PBE0-D3(BJ)//ωB97X-D3(BJ) gives the gas-phase dissociative electron attachment e⁻ + CrO2H(OiPr) → CrO2H + OiPr⁻ (remark: not checked against measurements; the double hybrid and the other functionals disagree) an Eth (thermochemical, 0 K) of 1.90 eV.

r2SCAN+rVV10 predicts that wz-GaN with a cation-site Y concentration of 33.3% ((0001) growth plane, +1% biaxial strain, disorder represented by a single quasi-random Ga32Y16N48 supercell) has an average Bader charge of Ga of 1.61 e, an average Bader charge of Y of 1.98 e and an average Bader charge of N of -1.73 e.

HSE06-D3(BJ)//r2SCAN+rVV10 with a ωB97M-V cluster correction gives the etch step (*GeF)(*Si)2SiF + HF(g) → (*Si)2SiF2 + *GeHF (HF breaking the Si-Ge dimer bond) on (100)-oriented Si0.5Ge0.5 with a 2×1 surface whose dimer atoms each carry one F (Si site, nearest neighbors before the step: F 1.60 Å, Si 2.35 Å, Si 2.36 Å, Ge 2.47 Å, bond broken: 2.47 Å, cell area: 1.22 nm²) (remark: r2SCAN+rVV10 missed its lab check on barriers; one random arrangement of the alloy) an energy barrier from the adsorbed reactants to the transition state of 1.36 eV, a TS energy relative to isolated reactants of 0.95 eV and a backward activation energy Ea,b of 2.70 eV.

HSE06 predicts that a hydrogen–vacancy defect pair (H_{i}–V_{Si}) in 3C-SiC (3C structure, net charge -1, electron spin 1, approximate point group C3v) (remark: such values missed their lab check; not corrected for spin contamination) has a DSS of 1909 MHz and a magnitude of the transverse zero-field splitting from dipolar spin-spin coupling alone of 0.00 MHz.

RPBE predicts that a single Ru adatom on Co(0001) with Pb in a quarter of its top layer (remark: the same calculation in r2SCAN+rVV10 missed its lab check on metal adatoms; the added element's arrangement is assumed; one such structure, met by chance) has a ΔE_ads relative to the free atom, after incorporation into or rearrangement of the surface of -5.570 eV.

rev-vdW-DF2 gives Al(CH3CH(CH2)CH3)3/IrAl(110) (Al/Ir-terminated) (remark: this method missed its lab check on binding energies) an adsorption free energy in the harmonic approximation at 200 °C and 10 Pa of -0.38 eV, an adsorption free energy in the harmonic approximation at 300 °C and 10 Pa of -0.07 eV and an adsorption free energy in the harmonic approximation at 400 °C and 10 Pa of 0.25 eV.

HSE06 on r2SCAN geometries predicts that the perfect 0° (screw) dislocation in gallium phosphide GaP [F-43m] (Burgers vector 1/2⟨110⟩, line along ⟨110⟩, core structure: shuffle set, in the middle of a six-membered ring, dipole array with cores 19 Å apart) (remark: this method missed its lab check) has a highest occupied level relative to the bulk VBM (bulk band gap 2.23 eV) of 0.20 eV and an E_LUMO − E_VBM(bulk) (bulk Eg = 2.23 eV) of 1.72 eV.

r2SCAN predicts that interstitial oxygen in amorphous gallium zinc oxide (Ga:Zn = 2:1) (local structure when q = 0: peroxide unit, O–Ga/O–Zn = 1.89/2.22 Å for one O and 1.86/2.05 Å for the other) (remark: a learned potential made the glass; not checked against measurements, and a related check on crystals missed; one site in one model) has a (0/-2) CTL above the VBM of 0.64 eV.

ωB97M-V//PBE0-D3(BJ) predicts that gaseous Mo(PhMe)2 has a spin multiplicity of the ground state of 1.

r2SCAN on HSE06 geometries predicts that a vacancy of Ga in zinc-blende GaAs [F-43m] (charge -1, spin 1, about C3v symmetry, nucleus: Ga with 4 As at 2.46 to 2.48 Å, 2.46 Å from the atom with the most spin, mean of 6 alike) (remark: probably depends on the cell's size) has a N↑ − N↓ in the atom's Voronoi cell of 0.022 electrons.

ωB97M-V//ωB97X-D3(BJ) predicts that the gas-phase dissociative ionization e⁻ + FeCpCl → FeCp + Cl⁺ + 2 e⁻ (remark: not checked against measurements; a ground state's spin is unsure) has an Eth (thermochemical, 0 K) of 17.90 eV.

ωB97M-V/C-PCM//B3LYP-D4 gives aqueous Ge-Si scission with HF as the etching species (Ge(SiH3)2F-SiH3 cluster for SiGe) (associative pathway, 3 additional explicit waters, etchant concentration 1 mol/L) (remark: this method missed its lab check; ωB97M-V's barriers for Ge and SiGe are far above those from measured etch rates) a Δ‡G at 25 °C (greatest increase from the reactants or any preceding local minimum) of 166.2 kJ mol⁻¹ and a log10 of the per-bond transition state theory rate in s⁻¹ at 25 °C in 1 M etchant of -16.3.